DFT results

Ca5Pb3 in P63/mcm, #193 by PET-OMat-S (machine-learned potential) -> E_f -0.54 eV/atom
W6Mo in I4/mmm, #139 by r2SCAN+SOC -> density of states within about 0.2 eV of the Fermi energy 0.399 states/eV per atom
ordered AgTe0.5S1.5(0 1 0) slab in Cc, #9, 17.0 Å film by PBEsol -> ionisation energy 4.97 eV
ZrNbMo in Imma, #74 by MACE-MPA-0 (machine-learned potential) -> E_f -0.08 eV/atom
BaSr2AlO in Pmmm, #47, neutral V_{O} center, 30-atom cell by r2SCAN -> average outward breathing displacement of the defect's nearest neighbours 0.139 Å, maximum atomic displacement in the host lattice 0.172 Å
Ra2LuMoO6(1 1 0) slab in Fm-3m, #225, 5.9 Å film by HSE06 (remark: doubtful: it includes the strain energy of another functional's geometry) -> surface energy γ 1.11 J m⁻²
Cu2ICl in P-4m2 by WC (remark: doubtful: it includes the strain energy of another functional's geometry) -> ΔE_mix vs. F-43m CuI and F-43m CuCl 27.12 meV per atom
Sc5Pt4Ga(1 1 0) slab in P4/mmm, #123, 7.0 Å film by r2SCAN -> avg. NN distance rNN 2.755 Å, slab thickness d between the centres of the outermost atoms 5.021 Å, shortest interatomic distance 2.639 Å
CsRbFeH4 in I-4m2, #119 by r2SCAN (remark: doubtful) -> E_f 0.05 eV/atom
Ag3ICl2Br6 in C2/m, #12 by HISS+SOC -> theoretical electronic band gap 1.67 eV
Ge7S2Se3Te2 in Cm, #8, neutral F_{i} center, 42-atom cell, from the pure elements by r2SCAN+SOC (remark: doubtful: it includes the strain energy of another functional's geometry) -> E_f -2.42 eV
Heusler MnFe2Si, Co_{Mn} center, 1 in 8 by r2SCAN-L -> density of states within about 0.4 eV of the Fermi energy 0.841 states/eV per atom, spin polarization P close to the Fermi level 58.53 %, net spin magnetic moment per cell 24.92 μ_B, maximum local spin moment 2.384 μ_B
FePd3(11-20) slab in R-3m, #166, 8.2 Å film by MS-PBEl -> density of states within about 0.2 eV of the Fermi energy 0.847 states/eV per atom, spin polarization P close to the Fermi level -44.32 %, maximum local spin moment 3.315 μ_B
CsNO2 in P3121, Rb substituting for Cs, 1 in 9 by r2SCAN+rVV10 -> theoretical largest energy gap near the Fermi level 2.777 eV, theoretical gap between the highest occupied and lowest unoccupied levels 2.777 eV
B1 NpS(0 0 1) slab, 10.8 Å film by PBEsol -> magnetic moment 2.04 μ_B/atom
Sr2PdCuAs2(11-20) slab in P-6m2, #187, 6.3 Å film by PBEsol -> density of states within about 0.2 eV of the Fermi energy 0.798 states/eV per atom
GaB4As3PSb in P1, #1 by HSE06 -> harmonic average of the effective mass of holes over crystal directions 0.233 m₀, ΔE_mix vs. I-4 GaB4P4Sb and I-4 GaB4As4Sb 1.670 meV per atom
La3YRu4Pb4Si4 in Cm, #8 by r2SCAN -> density of states within about 0.4 eV of the Fermi energy 0.406 states/eV per atom, ΔE_mix vs. P21/m LaRuPbSi and P21/m YRuPbSi 5.784 meV per atom
ZrSnS3Se in Cm, #8, 2D form, 1 layer by HSE06+D3 (remark: doubtful) -> ionisation energy 6.93 eV
SrIn2I4 in C2/m by rev-vdW-DF2 -> electron effective mass m* 0.44 m₀
ordered Hf0.5Ti0.5Si2 in Pmma, #51, neutral V_{Si} center (site 1 of 4), 48-atom cell, from the pure elements by r2SCAN -> E_f 0.47 eV
chalcopyrite ZnGeAs2 in I-42d, Bi substituting for Ge, 1 in 8 by r2SCAN -> theoretical gap between the highest occupied and lowest unoccupied levels 0.000 eV
LaMnGe in P4/nmm, neutral Mn vacancy, 24-atom cell by HSE06 (remark: doubtful: the result may owe much to the strain of another method's geometry) -> density of states within about 0.4 eV of the Fermi energy 0.529 states/eV per atom, spin polarization P close to the Fermi level -22.16 %
post-perovskite MgGeO3 in Cmcm, #63, Ta_{Mg} center, 1 in 6 by PBEsol (remark: doubtful) -> net spin magnetic moment per cell 0.332 μ_B, maximum local spin moment 0.081 μ_B
Pd2AuSi4 in R-3m, neutral Si-on-Au antisite, 28-atom cell by vdW-DF2 -> density of states within about 0.4 eV of the Fermi energy 0.327 states/eV per atom
GaAlBN3 in P21, Si substituting for B, 1 in 6 by r2SCAN -> substitution energy E_sub 2.36 eV
CrRhPtPd in Pm, #6, neutral Rh_{Cr} center, 32-atom cell by r2SCAN -> average outward breathing displacement of the defect's nearest neighbours 0.007 Å, maximum atomic displacement in the host lattice 0.038 Å
IrAsTe in P21/c, #14 by TM (remark: doubtful: the gap is so narrow that the bands may be inverted) -> electron effective mass m* 0.50 m₀
VPd5 in Cmmm, (100) surface, 5.8 Å film by r2SCAN (remark: doubtful) -> spin polarization P close to the Fermi level 39.65 %
Pd5AuIn3 in P63/mcm, #193, neutral V_{Au} center, 36-atom cell by r2SCAN -> density of states within about 0.4 eV of the Fermi energy 0.337 states/eV per atom
β-Nb2C(10-10) slab, 10.9 Å film by r2SCAN -> surface energy γ 3.09 J m⁻²
Fe2RhPd in P4/mmm, #123, neutral V_{Pd} center, 32-atom cell by HSE06 (remark: doubtful: the cells may be in different spin or electronic states, so their differences needn't come from the stated change) -> density of states within about 0.4 eV of the Fermi energy 0.377 states/eV per atom, net spin magnetic moment per cell 0.001 μ_B